Computed values

CH₃NH₂ adsorbate on Al/Cu-terminated θ-phase CuAl₂(101) was studied in rev-vdW-DF2, where its zero-point energy change on adsorption equals 0.07 eV, its net Bader charge on the adsorbate equals -0.09 e, its work function change on adsorption (one adsorbate per 1.41 nm²) equals -0.70 eV and its highest harmonic wavenumber of the adsorbate equals 3330 cm-1.
Within ωB97X-D3(BJ), the VCl₄ + Al(C₂H₅)₃ → V(C₂H₅)Cl₃ + Al(C₂H₅)₂Cl ligand-exchange transition state in the gas phase (doublet PES) is found to have a V-Cl distance (breaking bond) of 2.18 Å, a V-Cl Mayer bond order (breaking bond) of 1.00, a Al-C distance (breaking bond) of 1.98 Å, a Al-C Mayer bond order (breaking bond) of 0.97, a V-C distance (forming bond) of 3.24 Å and a V-C Mayer bond order (forming bond) of 0.08.
An O atom (bonded to 1 In, 1 Ga and 1 Zn; 1.80 Å from the defect) at interstitial H (charge +1; as a hydroxyl; nearest metals Zn at 2.3 Å, In at 2.6 Å, Ga at 2.8 Å, Zn at 2.9 Å and Ga at 2.9 Å) in amorphous 1:3:2 indium-gallium-zinc oxide was studied in r²SCAN (remark: such values missed their lab check; a learned potential made the glass; includes a lasting rearrangement of the glass), where its quadrupole coupling C_Q of ¹⁷O equals 3.78 MHz and its field-gradient asymmetry η equals 0.86.
An O atom (bonded to S) of intact adsorbed MeSO3H on hydroxylated monoclinic ZrO2(-111), with 4.5 bridging OH per nm² (coverage 0.75 per nm²) was studied in r2SCAN ΔSCF on r2SCAN+rVV10 geometries (remark: its lab check passed, but had no case like this; at best metastable, as a reacted form is lower; a bond of the surface opens), where its core-level O 1s binding energy (from the vacuum level of the adsorbate-free surface, calibrated to one measured line) equals 536.98 eV, its core-level O 1s binding-energy shift (relative to the substrate's own line) equals 2.32 eV, its initial-state part of the O 1s shift (relative to the substrate's own line) equals 0.61 eV and its final-state (screening) part of the O 1s shift (relative to the substrate's own line) equals 1.71 eV.
The reaction Si-O + H2 → Si-H + H-O of one molecule with one Si-O bond in La₂Si₂O₇ (amorphous) (at one 1.63 Å bond picked for a low transition state, with the attacked Si bonded to 4 O, and the leaving O to 1 Si and 2 La at angles of 99° and 124° to the bond, with the molecule beside it, before it reacts) was studied in r2SCAN+rVV10 (remark: a learned potential made the glass; other bonds change too), where its distance from the attacked Si to the leaving O equals 1.61 Å, its distance from the attacked Si to the molecule's attacking H equals 4.52 Å, its distance from the molecule's attacking H to the transferred H equals 0.76 Å and its distance from the leaving O to the transferred H equals 3.00 Å.
The etch step (*N)2(*NH)SiF + HF(g) → (*N)2SiF2···*NH2 (HF adding across the Si-N back bond (to *NH)) on amorphous Si₃N₄ with 4.3 × 10¹⁴ F/cm² and 4.3 × 10¹⁴ NH/cm² (reacting Si with initial Si–F 1.59 Å and Si–N 1.69, 1.80 and 1.84 Å, 1.16 nm² supercell) was studied in r2SCAN+rVV10 (remark: its edge-sharing tetrahedra may be unusually reactive; one patch of a glass that a learned potential made; one site of one small amorphous model; other bonds change too; the surface is metastable, as it has a lower form), where its zero-point correction to the reaction energy (from the separated reactants to the product) equals 0.15 eV.
Within r²SCAN, yttrium substituting for silicon (Y_Si) in CoSi₂ (Fm3̄m, #225) is found to have a Bader charge of Y of 1.44 e, a magnetic moment of Y of 0 μB, a relaxation volume of 16.6 Å³, a shortest Y-Co distance of 2.47 Å and a shortest Y-Si distance of 2.80 Å.
The reaction AsH3(g) → AsH2* + H* (dissociative adsorption; AsH2 goes to the Al atom and H to the Sb atom) at two bonded surface atoms (bare Al and bare Sb) on clean (110) surface of AlSb (A = 1.61 nm² per surface cell) was studied in r2SCAN+rVV10 (remark: this method missed its lab check on barriers; a higher saddle may lie on the way), where its activation barrier (from the adsorbed state) equals 0.99 eV, its transition-state energy (relative to the separated reactants) equals 0.19 eV and its reverse barrier equals 0.54 eV.
Within HSE06-D3(BJ)//r2SCAN+rVV10, the etch step (*Ge)2(*GeH)GeCl + H2O(g) → (*Ge)2GeCl(OH) + *GeH2 (H2O breaking the Ge-Ge dimer bond) on germanium (100) surface in the 2×1 reconstruction with one hydrogen atom at each end of every dimer (simulation cell of 1.28 nm²) (remark: its k-points omit Γ, so the gap may be too wide) is found to have a calculated gap of the thin slab with its surface states (before the step) of 1.75 eV, a highest occupied level of the slab (before the step, relative to vacuum) of -5.42 eV, a lowest unoccupied level of the slab (before the step, relative to vacuum) of -3.67 eV, a calculated gap of the thin slab with its surface states (at the transition state) of 1.74 eV and a calculated gap of the thin slab with its surface states (with the products adsorbed) of 1.85 eV.
the aqueous reaction in which H₂SO₅ oxidizes Si(OH)₃-H at its Si–H bond (extra explicit H2O: 3, etchant: 1 M and preassociated, oxidation: multistep) was studied in B3LYP-D4/C-PCM (remark: this method missed its lab check), where its Gibbs energy rise at 25 °C (between the two points that set ωB97M-V's barrier) equals 77.2 kJ/mol.
Within HSE06 ΔSCF on r2SCAN geometries, the lithium-aluminum pair (Liᵢ–Al_Si) in alpha-quartz SiO₂ (P3₂21, #154) (charge 0, atom: O with 1 Si at 1.60 Å, 1 Al at 1.77 Å and 1 Li at 1.92 Å, 1.8 Å from the defect) (remark: such values missed their lab check) is found to have a core-level O 1s binding-energy shift (relative to the perfect crystal) of -0.74 eV.
Those unreacted Si-H bonds that were held in place (8 per cell) around the step PH3(g) → PH2* + H* (at two bonded surface atoms (bare Si and bare Si)) on H-terminated Si(110) (apart from the reaction site) (in-plane cell area of 1.3 nm²) was studied in finite-field PBEsol (remark: not checked against measurements; each bond is taken as a local mode), where its summed infrared intensity of their stretches (before the step, field normal to the surface) equals 57 km/mol.
Within DFT-LDA, AlN with dual cation substitution by Zn (8.33%) and Zr (8.33%) in the layered-hexagonal (h-BN-type) phase, layers held planar (epitaxially strained to the (0001) plane of the wurtzite phase at -3% biaxial strain, single Al₄₀Zn₄Zr₄N₄₈ SQS) (remark: not checked against measurements) is found to have a lattice constant a of 3.052 Å and a lattice constant c of 4.708 Å.
An In atom (neighbours O at 2.00, 2.11, 2.23 and 2.38 Å; H at 2.08 Å; nearest metal Zn at 2.88 Å; 2.03 Å from the defect) at an O vacancy holding one H (charge 0; as H on metal; the missing O was bonded to 3 In; nearest metals In at 2.0 Å, In at 2.0 Å, In at 2.3 Å, Zn at 2.8 Å and Zn at 3.0 Å) in amorphous 4:2:3 indium-gallium-zinc oxide was studied in LAK on r2SCAN geometries (remark: a learned potential made the glass; it may ionize in a larger cell; this form is never the stable one in HSE06), where its net s spin on the atom (in its PAW sphere) equals 0.007 electrons, its net p spin on the atom (in its PAW sphere) equals 0.023 electrons and its net d spin on the atom (in its PAW sphere) equals 0.014 electrons.
Ca on Y's site next to Zr on Y's site in cubic Y2O3 (Ia-3) (charge +1, spin 1/2, on the Y site with 6 O at a mean 2.28 Å and the Y site with 6 O at a mean 2.28 Å, about C1 symmetry, nucleus: O with 4 Y at 2.26 to 2.35 Å, 2.83 Å from the atom with the most spin) was studied in DD-PBE0 on HSE06 geometries, where its isotropic ¹⁷O hyperfine coupling a equals -8.35 MHz, its axial ¹⁷O hyperfine coupling b (A∥ = a + 2b) equals -11.0 MHz, its quadrupole coupling eQVzz/h of ¹⁷O equals -1.61 MHz and its net spin on the atom (in its Voronoi cell) equals 0.063 electrons.
Carbon trapped by the hafnium vacancy in HfN (Fm3̄m, #225) (1 N around C, host N atoms off their lattice positions, vacancy creation counted, CH₄ precursor with H₂ by-product, pure Hf reference) was studied in r²SCAN (remark: not checked against measurements), where its solution energy (without zero-point energy) equals 5.95 eV and its solution energy (with zero-point energy) equals 5.44 eV.